Simulation summary

crystal & space group & case & functional & remark & result \\
\hline
Al$_{6}$P$_{5}$N & P31m, no. 157 & neutral interstitial N, pure-element reservoirs, 36-atom supercell & rSCAN & doubtful: it includes the strain energy of another functional's geometry & formation energy E$_{f}$ 1.1 eV \\
selenium disulphide (SeS$_{2}$) & C2, no. 5 & - & PBE+D4 & - & effective mass of electrons 0.31 m0 \\
wurtzite AlAs & P63mc & neutral Al vacancy, 72-atom cell, Al-rich & PBEsol & doubtful & formation energy E$_{f}$ 3.9 eV \\
MoCoGe$_{2}$ (100) & P2$_{1}$, no. 4 & d$_{slab}$ = 9.6 Å & PBEsol & - & calculated VBM–CBM gap 0.0 eV \\